Calculated properties

Within MACE-MPA-0 (machine-learned potential), rhombohedral Sc2InSb [R-3m] is found to have an elastic constant C44 of 41.59 GPa, a Poisson's ratio (Hill average) of 0.307, a longitudinal speed of sound in a polycrystal of 3.850 km/s, a transverse speed of sound in a polycrystal of 2.030 km/s and an elastic Debye temperature of 229.0 K. Within MACE-MPA-0+D3(BJ) (machine-learned potential), tetragonal ordered Mg0.5Cd0.25Zn0.25O [I-42m] is found to have an elastic constant C44 of 56.93 GPa, a Poisson's ratio (Hill average) of 0.361, a longitudinal speed of sound in a polycrystal of 5.813 km/s, a transverse speed of sound in a polycrystal of 2.713 km/s and an elastic Debye temperature of 387.4 K. trigonal ordered CdPbS0.5Se1.5 [P3m1] was studied in SevenNet-0 (machine-learned potential), where its elastic constant C44 equals 1.90 GPa and its Poisson's ratio (Hill average) equals 0.424. tetragonal Ni4AuAl3 [P4/mmm] was studied in PET-OMat-S (machine-learned potential), where its elastic constant C44 equals 103.5 GPa and its Poisson's ratio (Hill average) equals 0.355. Within MACE-MPA-0 (machine-learned potential), Cd6Zn2SSe7 [P3m1] is found to have an elastic constant C44 of 12.68 GPa, a Poisson's ratio (Hill average) of 0.345, a longitudinal speed of sound in a polycrystal of 3.537 km/s, a transverse speed of sound in a polycrystal of 1.719 km/s and an elastic Debye temperature of 189.3 K. Zr3TiTe8 [R-3m] was studied in rVV10, where its elastic constant C44 equals 4.16 GPa and its Poisson's ratio (Hill average) equals 0.322. tetragonal BaLaTi2O6 [P4/mmm] was studied in MACE-MPA-0 (machine-learned potential), where its elastic constant C44 equals 87.73 GPa, its Poisson's ratio (Hill average) equals 0.284, its longitudinal speed of sound in a polycrystal equals 6.976 km/s, its transverse speed of sound in a polycrystal equals 3.831 km/s and its elastic Debye temperature equals 544.0 K. tetragonal CuGa3Sb2Te2 [P-4m2] was studied in PET-MAD-S 1.6 (machine-learned potential), where its elastic constant C44 equals 36.25 GPa, its Poisson's ratio (Hill average) equals 0.272, its longitudinal speed of sound in a polycrystal equals 3.865 km/s, its transverse speed of sound in a polycrystal equals 2.162 km/s and its elastic Debye temperature equals 235.3 K. Within PET-MAD-S 1.6 (machine-learned potential), tetragonal BaLuF5 [P4/mmm] is found to have an elastic constant C44 of 45.57 GPa, a Poisson's ratio (Hill average) of 0.275, a longitudinal speed of sound in a polycrystal of 4.819 km/s, a transverse speed of sound in a polycrystal of 2.686 km/s and an elastic Debye temperature of 371.9 K. rhombohedral LuSc2AlO6 [R3] was studied in MACE-MPA-0 (machine-learned potential), where its elastic constant C44 equals 87.88 GPa, its highest zone-centre vibration of the computed cell equals 633.8 cm⁻¹, its energy of mixing from LuSc3O6 and LuAl3O6 in the R3 structure equals 29.01 meV/atom, its Poisson's ratio (Hill average) equals 0.294, its longitudinal speed of sound in a polycrystal equals 7.237 km/s and its transverse speed of sound in a polycrystal equals 3.909 km/s. rhombohedral AlCdInO4 [R3m] was studied in MACE-MPA-0 (machine-learned potential), where its elastic constant C44 equals 30.20 GPa, its Poisson's ratio (Hill average) equals 0.366, its longitudinal speed of sound in a polycrystal equals 5.796 km/s, its transverse speed of sound in a polycrystal equals 2.661 km/s and its elastic Debye temperature equals 382.7 K. Within PET-OMAD-S (machine-learned potential), Be3Zn3Se5Te [P3m1] is found to have an elastic constant C44 of 29.28 GPa, a Poisson's ratio (Hill average) of 0.284, a longitudinal speed of sound in a polycrystal of 4.657 km/s, a transverse speed of sound in a polycrystal of 2.559 km/s and an elastic Debye temperature of 310.4 K. trigonal ordered K0.5Li0.5BeSb [P-3m1] was studied in PET-MAD-S 1.6 (machine-learned potential), where its elastic constant C44 equals 20.37 GPa, its Poisson's ratio (Hill average) equals 0.198, its longitudinal speed of sound in a polycrystal equals 4.306 km/s, its transverse speed of sound in a polycrystal equals 2.642 km/s and its elastic Debye temperature equals 310.9 K. Zn2SeTe [P3m1] was studied in Stillinger-Weber (force field), where its elastic constant C44 equals 23.93 GPa, its Poisson's ratio (Hill average) equals 0.320, its longitudinal speed of sound in a polycrystal equals 4.558 km/s, its transverse speed of sound in a polycrystal equals 2.344 km/s and its elastic Debye temperature equals 265.2 K. Within MACE-MPA-0 (machine-learned potential), tetragonal LaLuS2 [P4/mmm] is found to have an elastic constant C44 of 26.12 GPa and a Poisson's ratio (Hill average) of 0.296. Within PET-MAD-S 1.6 (machine-learned potential), CuGaSiSe4 [I-4] is found to have an elastic constant C44 of 38.94 GPa, a Poisson's ratio (Hill average) of 0.252, a longitudinal speed of sound in a polycrystal of 4.018 km/s, a transverse speed of sound in a polycrystal of 2.314 km/s and an elastic Debye temperature of 267.8 K.